DFT results

Calculations on MgZnO2 (P-4m2, #115) (biaxially strained by +1% in the (001) plane) with r2SCAN meta-GGA yield a total energy per atom referenced to zero strain of 0.611 meV per atom and an average of the two in-plane principal stresses (tension taken as positive) of 0.927 GPa.
With TPSS, we obtain for Al3PAs2 (I-4m2, #119) (biaxially strained by -2% in the (001) plane) a total energy per atom referenced to zero strain of 6.849 meV per atom and an average of the two in-plane principal stresses (tension taken as positive) of -2.476 GPa.
With DFT-LDA, we obtain for Al2PAs (P-4m2) (+2.4% uniaxial strain along [001]) a total energy per atom referenced to zero strain of 3.098 meV per atom and a longitudinal stress in uniaxial tension (+) or compression (−) of 2.026 GPa.
With r2SCAN meta-GGA, we obtain for BeO2 (Pa-3) (+2% biaxial strain in the (001) plane) a total energy per atom referenced to zero strain of 5.513 meV per atom and an average of the two in-plane principal stresses (tension taken as positive) of 6.451 GPa.
With MEAM (force field), we obtain for δ-Al3Ni2 (P-3m1, #164) (uniaxially strained by -3% along [11-20]) a total energy per atom referenced to zero strain of 6.549 meV per atom and a longitudinal stress in uniaxial tension (+) or compression (−) of -4.997 GPa.
With rVV10, we obtain for InGaTe2 (P3m1, #156) (biaxially strained by +2.4% in the (0001) plane) a total energy per atom referenced to zero strain of 7.363 meV per atom and an average of the two in-plane principal stresses (tension taken as positive) of 1.381 GPa.
Calculations on CaTlSbBr2Cl4 (C2, #5) (uniaxially strained by -1.5% along [001]) with DFT (PBEsol) yield a total energy per atom referenced to zero strain of 0.213 meV per atom and a longitudinal stress in uniaxial tension (+) or compression (−) of -0.140 GPa.
Calculations on Li2O (P42/mnm) (+3% biaxial strain in the (001) plane, other dimensions held) with WC yield a total energy per atom referenced to zero strain of 7.156 meV per atom and an average of the two in-plane principal stresses (tension taken as positive) of 3.864 GPa.
With AM05, we obtain for Pb2SnS3 (Immm, #71) (biaxially strained by +1% in the (010) plane) a total energy per atom referenced to zero strain of 2.351 meV per atom and an average of the two in-plane principal stresses (tension taken as positive) of 1.424 GPa.
With PET-OMat-S (machine-learned potential), we obtain for hexagonal-diamond Ge ((0001) in-plane biaxial strain of +2.4%, no out-of-plane cell relaxation) a total energy per atom referenced to zero strain of 11.53 meV per atom and an average of the two in-plane principal stresses (tension taken as positive) of 3.084 GPa.
Calculations on In3Al2P2Sb3 (R3m) (+3% biaxial strain in the (0001) plane) with DFT-LDA yield a total energy per atom referenced to zero strain of 18.00 meV per atom and an average of the two in-plane principal stresses (tension taken as positive) of 3.292 GPa.
With r2SCAN+D3(BJ)-ATM, we obtain for BeHg3S4 (I-42m) (+1% biaxial strain in the (001) plane, other dimensions held) a total energy per atom referenced to zero strain of 2.011 meV per atom and an average of the two in-plane principal stresses (tension taken as positive) of 1.424 GPa.
With MACE-MPA-0+D3(BJ) (machine-learned potential), we obtain for ZrS3 (P2_1/m, #11) (+2.25% [100] uniaxial strain, lateral dimensions fixed) a total energy per atom referenced to zero strain of 3.558 meV per atom and a longitudinal stress in uniaxial tension (+) or compression (−) of 2.333 GPa.
Calculations on brownmillerite-type Sr2In2O5 (uniaxially strained by -1% along [001]) with PET-OMAD-S (machine-learned potential) yield a total energy per atom referenced to zero strain of 0.598 meV per atom and a longitudinal stress in uniaxial tension (+) or compression (−) of -1.237 GPa.
Calculations on Li5PS (P4/mmm, #123) (uniaxially strained by +1.6% along [001]) with DFT (PBEsol) yield a total energy per atom referenced to zero strain of 0.659 meV per atom and a longitudinal stress in uniaxial tension (+) or compression (−) of 0.954 GPa.
Calculations on rhombohedral GeTe ([0001], [1-100] shear strain component = +2.25%) with PET-OMAD-S (machine-learned potential) yield a total energy per atom referenced to zero strain of 1.788 meV per atom and a τ of 0.927 GPa.
Calculations on Hf2SnS4Se2 (P-3m1, #164) ([0001], [1-100] shear strain component = +5.4%) with r2SCAN+D3(BJ) yield a total energy per atom referenced to zero strain of 1.501 meV per atom and a τ of 0.339 GPa.
Calculations on Cu2CdSiS2Te2 (C2, #5) (uniaxially strained by -1% along [001]) with AM05+U yield a total energy per atom referenced to zero strain of 0.348 meV per atom and a longitudinal stress in uniaxial tension (+) or compression (−) of -0.463 GPa.
With WC, we obtain for wurtzite MgSe (P63mc) (-2.4% biaxial strain in the (10-10) plane) a total energy per atom referenced to zero strain of 5.666 meV per atom and an average of the two in-plane principal stresses (tension taken as positive) of -1.422 GPa.
Calculations on rhombohedral LaAlO3 (R-3c, #167) (+1.6% [0001] uniaxial strain, lateral dimensions fixed) with MS1 yield a total energy per atom referenced to zero strain of 3.141 meV per atom and a longitudinal stress in uniaxial tension (+) or compression (−) of 6.132 GPa.
With r2SCAN meta-GGA, we obtain for In2SnS (I-42d, #122) (biaxially strained by -1.5% in the (001) plane) a total energy per atom referenced to zero strain of 2.289 meV per atom and an average of the two in-plane principal stresses (tension taken as positive) of -0.819 GPa.
Calculations on PdSe2 (Pbca, #61) (uniaxially strained by -1% along [100]) with optB86b-vdW yield a total energy per atom referenced to zero strain of 0.252 meV per atom and a longitudinal stress in uniaxial tension (+) or compression (−) of -0.408 GPa.
Calculations on ZnS (P63mc) (+3% biaxial strain in the (0001) plane) with r2SCAN meta-GGA yield a total energy per atom referenced to zero strain of 16.92 meV per atom and an average of the two in-plane principal stresses (tension taken as positive) of 4.431 GPa.
Calculations on Nb2O5 (C2/m, #12) (uniaxially strained by +1.6% along [100]) with r2SCAN+rVV10 (remark: doubtful: it relaxed to a cell whose proportions differ from the given one's by over 8%) yield a total energy per atom referenced to zero strain of 0.574 meV per atom and a longitudinal stress in uniaxial tension (+) or compression (−) of 0.672 GPa.
With r2SCAN meta-GGA, we obtain for Sn5S2Se2Te (R3m, #160) ((10-10) in-plane biaxial strain of +2.4%, no out-of-plane cell relaxation) (remark: doubtful: the cells may differ in a second way, such as a distortion that only some of them made, so their differences needn't come from the stated change) a total energy per atom referenced to zero strain of 7.107 meV per atom.
With SevenNet-0 (machine-learned potential), we obtain for Sc2InAlN4 (Cmmm, #65) (biaxially strained by -3% in the (100) plane) a total energy per atom referenced to zero strain of 28.32 meV per atom and an average of the two in-plane principal stresses (tension taken as positive) of -14.32 GPa.
Calculations on ZrRh2Li (P4/mmm) (+1.2% shear strain between [110] and [001]) with MACE-MPA-0 (machine-learned potential) yield a total energy per atom referenced to zero strain of 0.485 meV per atom and a τ of 0.839 GPa.
With PET-OMAD-S (machine-learned potential), we obtain for WC-type RuB (biaxially strained by +1% in the (10-10) plane) a total energy per atom referenced to zero strain of 3.603 meV per atom and an average of the two in-plane principal stresses (tension taken as positive) of 5.830 GPa.
With rev-vdW-DF2, we obtain for Li2CdSnBr6 (R3, #146) (biaxially strained by +0.75% in the (10-10) plane) a total energy per atom referenced to zero strain of 0.350 meV per atom and an average of the two in-plane principal stresses (tension taken as positive) of 0.271 GPa.
With DFT (PBEsol), we obtain for Cs2RbAsF6 (Fm-3m, #225) (uniaxially strained by +0.8% along [110]) a total energy per atom referenced to zero strain of 0.078 meV per atom and a longitudinal stress in uniaxial tension (+) or compression (−) of 0.152 GPa.
Calculations on CoPt2Ni (P2/m, #10) (biaxially strained by -1.2% in the (001) plane) with EAM (force field) yield a total energy per atom referenced to zero strain of 4.169 meV per atom and an average of the two in-plane principal stresses (tension taken as positive) of -4.413 GPa.
Calculations on Ga3P2As (P3m1, #156) (biaxially strained by -1.5% in the (0001) plane) with GFN1-xTB (tight binding) yield a total energy per atom referenced to zero strain of 4.786 meV per atom and an average of the two in-plane principal stresses (tension taken as positive) of -2.290 GPa.